Computed values

RPBE//rev-vdW-DF2 gives MoCl₅ on Mo(321) with 10.8 preadsorbed O atoms per nm² (surface cell area 1.11 nm²) (remark: the same calculation in rev-vdW-DF2 missed its lab check on clean surfaces; the layer rearranges into a higher form than its reference, and a lower one may exist; an adsorbed state may be short-lived; it may split as it lands) an adsorption energy (negative if bound) of -0.97 eV and a change in adsorption energy from the clean surface (positive if weaker) of 3.87 eV.
LAK on r²SCAN geometries predicts that an O atom (bonded to 2 In, 1 Ga and 1 Zn; 2.96 Å from the defect) at interstitial H (charge -1; as H on metal; nearest metals In at 1.9 Å, In at 2.3 Å, Ga at 3.2 Å, In at 3.2 Å and In at 3.3 Å) in a-InGaZnO₄ (low density, 5.53 g/cc) (remark: such values missed their lab check; a learned potential made the glass; usually not the lowest form at this charge) has a quadrupole coupling C_Q of ¹⁷O of -1.96 MHz.
transition-state theory on r²SCAN+rVV10 gives the reaction OctPO3H2 → C8H18O3P* + H* (by O-H scission; OctPO3H2 = octylphosphonic acid) on bare Ru(0001) surface (surface cell area 1.57 nm², p = 10 Pa) (remark: this method missed its lab check on sticking probabilities; crowded by its periodic images) a log10 of the net rate per site in s⁻¹, ignoring competing reactions (150 °C) of 4.3, a log10 of the net rate per site in s⁻¹, ignoring competing reactions (250 °C) of 4.2, a log10 of the net rate per site in s⁻¹, ignoring competing reactions (350 °C) of 4.2 and a log10 of the net rate per site in s⁻¹, ignoring competing reactions (450 °C) of 4.1.
CCSD(T)//ωB97X-D3(BJ) predicts that the gas-phase dissociation GeMe(OMe) → Ge(OMe) + CH3 (remark: not checked against measurements) has a bond dissociation energy at 0 K of 2.80 eV.
PBEsol on r²SCAN+rVV10 geometries gives a wurtzite Al₀.₆₇Sc₀.₃₃N(0001) capacitor with short-circuited Pt(111) electrodes (8 cation planes thick, ordered alloy with zigzag chains of the rarer cation, fcc Pt strained to fit the film, abrupt single-domain model, with 1/3 N removed for each outermost cation at its top interface, polarized away from the top interface) (remark: not checked against measurements; includes any change in the interface's reconstruction) an energy change from the stoichiometric interface (relative to N2 at 0 K, uncorrected) of 1.09 eV per N removed.
ωB97M-V//r²SCAN+rVV10 gives Ti(NMe2)4 adsorbed on Si(100)-(2×1), with one NH2 and one H on each dimer, and every NH2 on the same side of the row (intact molecule, surface coverage 0.85 nm^-2) (remark: not checked against measurements) an adsorption energy (negative if bound) of -0.75 eV.
r²SCAN + Boltzmann transport with a constant mean free path predicts that ullmannite-type NiSbSe (r2SCAN lattice parameters and atomic positions) (remark: not checked against measurements) has a transverse orbital magnetoresistance Δρ/ρ (averaged over three axes, with field times mean free path at 100 T nm) of 1.1 %, a transverse orbital magnetoresistance Δρ/ρ (averaged over three axes, with field times mean free path at 1000 T nm) of 50 %, a longitudinal orbital magnetoresistance Δρ/ρ (averaged over three axes, with field times mean free path at 100 T nm) of 0.76 % and a longitudinal orbital magnetoresistance Δρ/ρ (averaged over three axes, with field times mean free path at 1000 T nm) of 26 %.
r²SCAN on r²SCAN+rVV10 geometries predicts that a C atom (in C3H7AlO; bonded to H, O and 2 C) of the adsorbed product of the step O-H* + O-AlMe(OiPr)* → (O)2Al(OiPr)* + CH4 (earlier: AlMe2(OiPr) monomer binds at O-H and loses Me as CH4) on hydroxylated alpha-phase Al₂O₃ (0001) with 15.3 × 10¹⁴ bridging OH groups per cm² (θ = 0.73 nm⁻²) (remark: the product may have lower forms) has a Bader charge of C (ground state) of 0.63 e, a Bader charge of C (with the core hole, counting its charge) of -0.51 e and an adsorbate's gain of Bader electrons with the core hole (which overstates the charge transfer) of 0.08.
RPBE predicts that a non-defective Si–O linkage near the a-SiO₂/a-InGaZnO₄ heterointerface (model 2) (2.1 Å into the amorphous SiO2 from interface 1, total charge 0, reaction: Si-O + HCl → Si-Cl + H-O) (remark: one path at one site in one model; may include a change elsewhere in the stack; not checked against measurements) has a forward barrier of 1.27 eV, a reverse barrier of 0.42 eV and a reaction energy (final less initial state) of 0.85 eV.
r²SCAN+rVV10 gives MoO₂Cl₂ on bare beta-Ga₂O₃(010) (intact molecule, surface coverage 0.73 nm^-2) (remark: the surface is metastable, as it has a lower form; at best metastable, as a reacted form is lower in r2SCAN+rVV10) a shortest bond from adsorbate Cl to surface Ga of 2.28 Å, a shortest bond from adsorbate Mo to surface O of 1.88 Å, a shortest bond from adsorbate O to surface Ga of 1.89 Å, a largest change in Mo-Cl bond length on adsorption of 0.363 Å and a largest change in Mo-O bond length on adsorption of 0.082 Å.
ωB97M-V//ωB97X-D3(BJ) predicts that gaseous AlH(OSiH3) (name: hydrido(siloxo)aluminium) has a Al 3p share of the extra electron's orbital in the relaxed anion of 43 %, a Al 3s share of the extra electron's orbital in the relaxed anion of 34 %, a H 1s share of the extra electron's orbital in the relaxed anion of 16 % and a root-mean-square radius of the extra electron's orbital in the relaxed anion of 2.0 Å.
HSE06 hybrid DFT gives a Sc(Si) center in alpha-quartz silicon(IV) oxide (remark: this charge state isn't settled) a distance from the Sc atom to its nearest neighbour, O (charge 0) of 1.88 Å, a displacement of the Sc atom from the lattice site (charge 0) of 0.38 Å, a distance from the Sc atom to its nearest neighbour, O (charge -1) of 1.92 Å and a displacement of the Sc atom from the lattice site (charge -1) of 0.19 Å.